DFT results

crystal; space group; system; method; remark; result
3/4-ML Cl-covered GaN(0001) (ML = one Cl per top Ga); -; "top Ga atom (originally bonded to 3 N and 2 Cl) carrying 2 Me2amd (the surface has 2 Cl fewer; Me2amd = N,N'-dimethylacetamidinate), 1.05 nm² cell"; r2SCAN+rVV10; "a state may be metastable; the polar slab has an unscreened field"; "Ga Bader charge 1.78 e; Q_Bader(ligands, total) -0.94 e; outward atomic displacement of Ga 3.34 angstrom; shortest bond length between the Ga atom and the surface 2.42 angstrom; CN of Ga to the surface (remaining bonds, excluding ligands) 2"
silicon carbodiimide nitride (Si₂CN₄); No. 41; Ga(C) center; DFT-r2SCAN; this charge state isn't settled; "Bader charge of the Ga atom in charge state +2 1.77 e; Bader charge of the Ga atom in charge state +1 1.67 e"